First-principles data

rev-vdW-DF2//r²SCAN+rVV10 predicts that the reaction Ga* + F* + SiCl4(g) → GaCl* + SiFCl3(g) at the added Ga atom (originally bonded to 6 F) on GaF$_{3}$(01-12) surface with one added formula unit of GaF$_{3}$ (2.01 nm² surface cell) (remark: not checked against measurements) has a ΔE$_{rxn}$ for the ligand-uptake step of -0.82 eV. PBE0-D3(BJ) predicts that the gas-phase reaction SiH3(NEtMe) → SiH3(NHMe) + C2H4 (remark: not checked against measurements) has an enthalpy change of the reaction at 298 K of 90.7 kJ mol⁻¹ and an entropy change of the reaction at 298 K and 1 bar of 164 J/(mol K). DFT-PBEsol predicts that the band of the umbrella of CH3 bonded to N (mixed with the antisymmetric deformation of CH3 bonded to Si; 2 modes per cell) at the reacting site after the step O-H* + SiMe2(NMe2)2 → O-SiMe2(NMe2)* + HNMe2 on α-cristobalite SiO2(101) with 4.9 single silanols per nm² (1.6 nm² cell) (remark: not checked against measurements; the product may have lower forms; rough, from few k-points) has an infrared intensity per cell, sum of the two in-plane polarizations of 11 km/mol. HSE06 (relaxed in HSE06) predicts that nitrogen substituting for oxygen in amorphous indium zinc oxide with In:Zn = 1:2 (averaged across sites) (remark: a learned potential made the glass; not checked against measurements, and a related check on crystals missed) has a (+/0) charge transition level below the CBM of 0.40 eV, a (0/−) charge transition level below the CBM of 0.63 eV, a (+/−) charge transition level above the VBM of 1.61 eV, a (+/0) charge transition level above the VBM of 1.72 eV and a (0/−) charge transition level above the VBM of 1.49 eV. DFT (LDA) gives polar o-Hf$_{0.5}$Zr$_{0.5}$O$_{2}$ with 6.25% of the cations replaced by Sb and 1.56% of the O sites left vacant as compensation (at zero stress, single quasirandom Hf$_{15}$Zr$_{15}$Sb$_{2}$O$_{63}$ supercell without domain walls, tensor axes: 1 long axis, 3 along P (P = 0 in fluorite)) (remark: not checked against measurements) an elastic stiffness coefficient c11 (Voigt notation) of 382 GPa, an elastic stiffness coefficient c22 (Voigt notation) of 368 GPa, an elastic stiffness coefficient c33 (Voigt notation) of 358 GPa, an elastic stiffness coefficient c23 (Voigt notation) of 125 GPa, an elastic stiffness coefficient c13 (Voigt notation) of 124 GPa and an elastic stiffness coefficient c12 (Voigt notation) of 157 GPa. DFT (LDA) predicts that ZrO$_{2}$:Si (Pca2₁, Si on 6.25% of cation sites) ((111) layer under equibiaxial strain of -1%, one Zr$_{30}$Si$_{2}$O$_{64}$ special quasi-random cell, domain-wall-free switching with interchange of spacer and polar sublayers) (remark: the same calculation in r2SCAN+rVV10 missed its lab check; real films switch at far lower fields) has an ideal coercive field from the steepest point of the switching energy profile, forward of 8.6 MV/cm and an intrinsic coercive field for backward switching, from the steepest slope of the energy path of 8.1 MV/cm. r²SCAN-D4//ωB97X-D3(BJ) predicts that the gas-phase ion-pair formation e⁻ + BCl2(OPh) → BCl2⁺ + OPh⁻ + e⁻ (remark: not checked against measurements) has a thermochemical reaction threshold ΔE(0 K) of 9.90 eV. r²SCAN on HSE06 geometries predicts that the $\mathrm{V_{C}}$–$\mathrm{V_{C}}$ complex in 4H-SiC (space group P6$_{3}$mc) (4H polytype, charge +1, spin 1/2, on the hexagonal site of C and the quasi-cubic site of C, about Cs symmetry, nucleus: Si with 3 C at 1.87 to 1.91 Å and 1 Si at 2.62 Å, with the most spin, mean of 2 alike) (remark: the isotropic part lacks core polarization) has an A$_{iso}$(²⁹Si) of -240 MHz and an anisotropic ²⁹Si hyperfine constant b (A∥ = a + 2b) of -30.0 MHz. RPBE-D3//r²SCAN+rVV10 gives MoF6 adsorbed on Si0.5Ge0.5(100)-(2×1), with one Cl on each dimer atom (coverage 0.82 per nm², intact) (remark: not checked against measurements; the gap nearly closes, so it's sensitive to the cell and method; one random arrangement of the alloy) an adsorption energy E$_{ads}$ (negative = exothermic) of -0.20 eV. ωB97M-V/SMD//B3LYP-D4 predicts that the first transition state in the aqueous cleavage of the Si-O bond of Si(OH)3-OB(OH)2 (a cluster model of borosilicate glass) by HF with H3O⁺ (3 further explicit waters, etchant at 1 mol/L, its parts already together, associative path; at this point: Si-F forms and 2 H transfers) has a WBI of the Si–O bond to the leaving group of 0.70, an IAO charge on the central Si atom of 1.95 e, an IAO charge q(O) of the leaving atom of -0.86 e and a Si-F Wiberg bond order (forming bond) of 0.20. RPBE + defect scattering theory predicts that $\mathrm{Ti_{Si}}$ in CoSi$_{2}$ (space group Fm-3m) (remark: not checked against measurements) has a dρ_0/dc (c → 0) of 8.91 μΩ cm per at.%. hybrid DFT (HSE06) predicts that an As atom with a dangling bond and two back bonds to Ga near the boundary between Al$_{2}$O$_{3}$ and As-terminated (001) GaAs (0.7 Å into the GaAs from interface 1, the upper As-terminated (001) face of GaAs against Al2O3, total charge 0, reaction: among the atoms of As• + HF, a step that breaks As-As, O-Al and F-H and forms As-H, As-As and Al-F) (remark: one path at one site in one model; a more direct path may be much lower; an end point may not be fully relaxed; may include a change elsewhere in the stack; not checked against measurements) has an apparent activation energy relative to the separated neutral dangling bond and gas-phase HF of 0.25 eV. B2GP-PLYP-D3(BJ)//ωB97X-D3(BJ) gives the gas-phase dissociative ionization e⁻ + Cu(NH2)(acac) → Cu(acac)⁺ + NH2 + 2 e⁻ (acac: acetylacetonato) (remark: not checked against measurements) a thermochemical reaction threshold ΔE(0 K) of 10.07 eV. PBEsol + Landauer transport predicts that the Σ93 (825)[11-2] symmetric tilt grain boundary in fcc Al (remark: the same calculation in r2SCAN missed its lab check) has a Sharvin-corrected specific resistance of 0.320 fΩ m², a R̄ of 32.1 % and a specific Landauer conductance (per unit area) of 1.005 ×10¹⁵ S/m². CCSD(T)//ωB97X-D3(BJ) gives the gas-phase oxidative addition CoCp(CO) + H2O → CoHCp(OH)(CO) (remark: the same calculation in ωB97M-V missed its lab check on activation energies; a large T1 diagnostic; its basis overbinds saddles with such heavy atoms, so the barrier is probably too low) a 298 K activation enthalpy for the singlet channel measured from the separated-reactant asymptote of 47.8 kJ mol⁻¹. r²SCAN+rVV10 gives one Co adatom on unsupported graphene with a tri-vacancy (adsorbed state, relaxed) an electrons lost by Co according to Bader charge analysis of 0.91 e, a Hirshfeld magnetic moment of Co of 1.62 Bohr magnetons, a total magnetic moment of 1 Bohr magnetons and a nearest-neighbor Co–C distance of 1.81 angstrom. r²SCAN+rVV10 gives monoclinic P21/c ZrO$_{2}$ with 12.5% cation-site La doping and 3.12% of O sites vacant for charge compensation (zero stress, one Zr$_{28}$La$_{4}$O$_{62}$ special quasirandom structure (SQS)) a mass density of 5.849 g cm⁻³ and an effective phonon frequency of the polar modes of 321 cm-1. DFT-PBEsol gives $\mathrm{Cd_{Al}}$ in CsCl-type AlRu (remark: not checked against measurements) a change in defect formation energy at -1.5% volumetric strain under hydrostatic deformation of 123 meV, a change in defect formation energy at +1.5% volumetric strain under hydrostatic deformation of -118 meV, a formation energy relative to the unstrained crystal at -2% biaxial strain in the (001) plane of 163 meV, a formation energy relative to the unstrained crystal at +2% biaxial strain in the (001) plane of -173 meV, a change in defect formation energy at -1% strain under uniaxial stress along [100] of 28 meV and a change in defect formation energy at +1% strain under uniaxial stress along [100] of -29 meV. r²SCAN+rVV10 predicts that Si/Sn co-substituted ZrO$_{2}$ (monoclinic, P21/c) with cation fractions of 6.25% and 6.25%, respectively (zero stress, one Zr$_{28}$Si$_{2}$Sn$_{2}$O$_{64}$ special quasirandom structure (SQS)) (remark: not checked against measurements; the monoclinic phase is strongly distorted; a more distorted form of the stress-free monoclinic phase is lower) has an average high-frequency dielectric constant ε$_{∞}$ of 4.74. rev-vdW-DF2 predicts that conversion of the ring species cyclo[CCH(O)CH$_{2}$CH$_{2}$CHCH]* to cyclo[CCH(O)CH$_{2}$CHCHCH]* with release of H* onto Ru(10-11) (remark: this method missed its lab check) has an energy barrier for the surface reaction from the adsorbed initial state of 0.30 eV. B3LYP-D4/C-PCM predicts that the second intermediate in the aqueous cleavage of the In-O bond of [In(OH)3-OSi(OH)3]⁻ (a cluster model of a silicate of In) by HF (3 further explicit waters, etchant at 1 mol/L, a path on which the metal first binds the new group; at this point: with the bond whole and a new group other than water on the metal) has an In–O(leaving group) distance of 2.373 angstrom, a new In–F bond length of 2.095 angstrom and an entering group–reaction centre–leaving group bond angle of 179 degrees. r²SCAN + defect scattering theory gives off-center H on the Al site in TiAl$_{3}$ (space group I4/mmm) (Al(4d) site in the D0_22 phase) (remark: not checked against measurements) a direction-averaged residual resistivity per atomic percent in the dilute limit of 16.8 μΩ cm per at.%, a residual resistivity increase per at.% of defects along [100], dilute limit of 13.2 μΩ cm per at.% and a Δρ$_{0}$,c per at.% in the dilute limit of 23.9 μΩ cm per at.%. PBE0-D3(BJ)//ωB97X-D3(BJ) predicts that gaseous ZnMeCl (name: chloro(methyl)zinc) (remark: not checked against measurements) has an adiabatic ionization potential of 10.24 eV, an EA_ad of 0.20 eV and an anion vertical electron detachment energy (VEDE) of 1.24 eV. ωB97M-V//ωB97X-D3(BJ) gives gaseous Si(OH)3(OEt) (name: ethoxytrihydroxysilane) an energy change of the cation on relaxation from the neutral geometry of -0.87 eV.